DFT results

1. bixbyite In2O3 (space group Ia-3, cubic), N–N defect pair (N_O–N_O), charge +3, spin 1/2, about C1 symmetry, nucleus: In with 5 O at 2.08 to 2.17 Å, 2.75 Å from the atom with the most spin: r2SCAN on HSE06 geometries quadrupole coupling eQVzz/h of ¹¹⁵In 218 MHz, net spin on the atom (in its Voronoi cell) 0.006 electrons
2. activated complex of the gas-phase reaction in which Si2H6 silylates ZnCl2 to yield Zn(SiH3)Cl and SiH3Cl, on the singlet surface: ωB97X-D3(BJ) Si-Cl distance (forming bond) 2.33 Å, Si-Cl Mayer bond order (forming bond) 0.65
3. bare (100) face of TiN, reaction WF6 → WF5* + F* at a full inhibitor layer of aniline (bound by aniline → C6H6N* + ½ H2; 4.5 per nm²), less one molecule per cell,, lateral cell area 1.78 nm², under 10 Pa of gas: transition-state theory on r2SCAN+rVV10 (remark: not checked against measurements; from a constrained structure, not a true saddle; the adsorbed precursor is ionized, so this holds only at about one per cell; the rate leaves out the wait in a deeper state, so may be far too fast; the top may be a constrained point on the way into the layer; with estimated vibrations) log10 of the net rate per site in s⁻¹, ignoring competing reactions (250 °C) 3.8, log10 of the net rate per site in s⁻¹, ignoring competing reactions (400 °C) 3.1, log10 of the net rate per site in s⁻¹, ignoring competing reactions (550 °C) 2.7
4. bare Ru(0001) slab, reaction RuCp2 → C10H9Ru* + H* (by C-H scission; RuCp2 = bis(cyclopentadienyl)ruthenium) at a full inhibitor layer of trimethoxy(propyl)silane (bound by Si(nPr)(OMe)3 → SiC6H15O3* + ½ H2; 1.9 per nm²), less one molecule per cell,, in-plane cell area 1.57 nm²: rev-vdW-DF2//r2SCAN+rVV10 (remark: not checked against measurements) reaction energy (from the separated reactants to the adsorbed products) -1.67 eV
5. tetragonal P42/nmc Hf0.5Zr0.5O2 co-doped with V on 12.5% of cation sites and N on 6.25% of anion sites, stress-free, Hf14Zr14V4O60N4 SQS supercell, one configuration: r2SCAN+rVV10 (remark: the tetragonal cell is distorted, and is tetragonal only on average) mean Born effective charge of V 4.78 e, mean Born effective charge of Hf 5.38 e, mean Born effective charge of Zr 5.47 e, mean Born effective charge of O -2.69 e, mean Born effective charge of N -2.47 e
6. dissociation C4H7NO4 ⇌ C4H6NO4⁻ + H⁺ in water, ligand, in any protonation state: L-aspartate: ωB97M-V/SMD//B3LYP-D4 with no outer waters and a literature proton hydration energy (remark: this method missed its lab check; the method's mean absolute error on like measurements is 3.0 log units) pKa at 25 °C 4.7, standard Gibbs energy of reaction at 25 °C 27.0 kJ/mol
7. W2N (space group I4_1/amd, tetragonal), N lattice sites left vacant at random, concentration 9% on the nitrogen sublattice, 3.1 per 100 sites overall: DFT-PBEsol typical distance from N to the nearest N 2.84 Å, typical distance from N to the nearest W 2.10 Å, typical distance from W to the nearest W 2.72 Å
8. polar orthorhombic (Pca21) Hf0.5Zr0.5O2 with Ta on 3.12% of the cation sites and N on 1.56% of the anion sites, stress-free, one quasi-random Zr16Hf15TaO63N cell, uniform polarization reversal with the polar and spacer layers swapping roles: HSE06 on r2SCAN+rVV10 geometries (remark: not checked against measurements; may be too low, as this method's own top may lie elsewhere; another path to the same state is lower) switching barrier 48.3 meV per formula unit
9. SiH3OCH(CH2N(CH3)2)(CH3)(ads) on Ni2Si(100) with Ni surface termination (δ phase, axis convention b < a < c): RPBE//rev-vdW-DF2 (remark: the same calculation in rev-vdW-DF2 missed its lab check on binding energies; some starts fell apart, so it may be short-lived) harmonic free energy of adsorption at 10 Pa (200 °C) 0.03 eV, harmonic free energy of adsorption at 10 Pa (300 °C) 0.34 eV, harmonic free energy of adsorption at 10 Pa (400 °C) 0.65 eV
10. Si2N2O (space group Cmc21), Fe on Si's site, charge +1, spin 3/2, about C1 symmetry, nucleus: N with 2 Si at 1.75 to 1.76 Å and 1 Fe at 1.79 Å, 1.79 Å from the atom with the most spin: r2SCAN on HSE06 geometries (remark: the ground state is unsure; in a test radical the isotropic part was over 25% off the all-electron value) isotropic ¹⁴N hyperfine coupling a 7.83 MHz, axial ¹⁴N hyperfine coupling b (A∥ = a + 2b) -2.64 MHz
11. CH5N binding to [Fe(H2O)6]³⁺ in water (giving [Fe(CH5N)(H2O)5]³⁺ + H2O), ligand, in any protonation state: methylamine: ωB97M-V/C-PCM//B3LYP-D4 with no outer waters (remark: the same calculation in ωB97M-V/SMD missed its lab check) log10 of the binding constant at 25 °C 8.2
12. wurtzite AlN with 8.33% B and 8.33% Gd on the cation sublattice, stress-free, Al40B4Gd4N48 SQS supercell, one configuration: DFT (LDA) (remark: not checked against measurements) lattice constant a 3.113 Å, lattice constant c 4.933 Å
13. In-Ga-Zn oxide (amorphous, 1:3:6 metal atomic ratio), O atom (bonded to 1 Ga and 2 Zn; 3.68 Å from the defect) at interstitial H (charge -1; as a hydroxyl; nearest metals Zn at 2.4 Å, Zn at 2.4 Å, Zn at 2.6 Å, Ga at 2.7 Å and Ga at 2.8 Å): DFT-r2SCAN (remark: such values missed their lab check; a learned potential made the glass; metals trap two of the electrons, and in HSE06 such forms are almost never as stable as charge +1; includes a lasting rearrangement of the glass) quadrupole coupling C_Q of ¹⁷O 5.61 MHz, field-gradient asymmetry η 0.47
14. gas-phase reaction CH2CHCHO → CH2CH + HCO: ωB97M-V//PBE0-D3(BJ) (remark: not checked against measurements) reaction enthalpy at 298 K 403.6 kJ/mol
15. HCl-modified β-Ga2O3(010) (4.4 HCl nm⁻² adsorbed, hydroxylated starting surface with terminal/bridging OH = 5.8/5.8 nm⁻²), 1.37 nm² slab cell: HSE06//r2SCAN+rVV10 highest occupied level of the slab's upper half (relative to vacuum) -8.24 eV, lowest unoccupied level of the slab's upper half (relative to vacuum) -4.18 eV
16. alpha-quartz SiO2, vacancy–B defect pair (V_O–B_Si), charge 0, spin 1/2, about C1 symmetry, nucleus: O with 2 Si at 1.61 to 1.62 Å, 1.62 Å from the atom with the most spin, the lower in isotropic coupling's size of 2 such: DFT-HSE06 net p spin on the atom (in its PAW sphere) 0.032 electrons
17. gaseous AlMe2(CH2SiMe3), name: dimethyl(trimethylsilylmethyl)aluminium: ωB97M-V//ωB97X-D3(BJ) C 2p share of the orbital emptied by vertical ionization 80 %, Al 3p share of the orbital emptied by vertical ionization 7 %, Si 3p share of the orbital emptied by vertical ionization 4 %, H 1s share of the orbital emptied by vertical ionization 4 %, root-mean-square radius of the orbital emptied by vertical ionization 2.1 Å
18. zinc-blende AlAs, P at the Al position, neutral defects at 1e20 cm⁻³: PBEsol (partly with r2SCAN force constants) + T-matrix and Boltzmann transport (remark: the same calculation in r2SCAN missed its lab check; from a small supercell, whose images affect the defect strongly; the force constants are rough) mean phonon-defect scattering rate from the mass change alone (0.5 THz) 5.7e-05 ns⁻¹, mean phonon-defect scattering rate from the mass change alone (1 THz) 0.0011 ns⁻¹, mean phonon-defect scattering rate from the mass change alone (1.5 THz) 0.0073 ns⁻¹, mean phonon-defect scattering rate from the mass change alone (2 THz) 0.046 ns⁻¹, mean phonon-defect scattering rate from the mass change alone (3 THz) 0.27 ns⁻¹, mean phonon-defect scattering rate from the mass change alone (4 THz) 0.23 ns⁻¹
19. substitutional P on the Ta site in amorphous Ta4N5, sample mean, one value per site: DFT-r2SCAN (remark: not checked against measurements; a learned potential made the glass; some hops differ from the host atom's; only 2 sites gave a value; sites were chosen for an easy hop of the host's atom) binding energy to a neighbouring Ta vacancy (positive if they attract) 0.58 eV, activation energy of the vacancy hop relative to Ta's own (barrier difference less binding) -0.44 eV
20. unimolecular decomposition of NbH5(g) to NbH4(g) and H(g): r2SCAN-D4//ωB97X-D3(BJ) (remark: not checked against measurements) bond dissociation energy at 0 K 2.39 eV
21. tetragonal (P42/nmc) ZrO2 with Y on 12.5% of the cation sites and compensating vacancies on 3.12% of the O sites, with the dopants clustered on neighbouring sites, σ = 0, Zr28Y4O62 supercell: r2SCAN+rVV10 (remark: not checked against measurements) Hill bulk modulus 191 GPa, Hill shear modulus 52 GPa
22. monoclinic HfO2 (space group P2_1/c, monoclinic), Mo at the Hf position, M_tot = 2 μ_B at q = 0, M_tot = 3 μ_B at q = -1: DFT-HSE06 (remark: the host also self-traps holes; from an extrapolated curve; such barriers missed their lab check, and real ones can be far lower) classical capture barrier from the configuration-coordinate curves (hole capture at charge -1) 1.89 eV
23. the gas-phase reaction In(NEtMe)3 + H2O → In(NEtMe)2(OH) + HNEtMe: ωB97M(2)//PBE0-D3(BJ) (remark: not checked against measurements) reaction enthalpy at 298 K -25.0 kJ/mol
24. InGaZnO4 (space group P2/m), vacancy of Zn next to a vacancy of Zn, Ga and Zn ordered in rows, charge -1, spin 1/2, about C1 symmetry, nucleus: In with 5 O at 2.09 to 2.18 Å, 3.23 Å from the atom with the most spin: DD-PBE0 on HSE06 geometries (remark: the isotropic part lacks core polarization) isotropic ¹¹⁵In hyperfine coupling a -6.05 MHz, axial ¹¹⁵In hyperfine coupling b (A∥ = a + 2b) 0.75 MHz